DFT results

[r2SCAN+U] trigonal sodium cerium bromide (Na4Ce2Br9) in P-3c1, No. 165: enthalpy of formation = -1.96 eV atom⁻¹
[r2SCAN] tetragonal Ca-Ag-Sn compound Ca5AgSn4 in P4/mmm, No. 123: enthalpy of formation = -0.61 eV atom⁻¹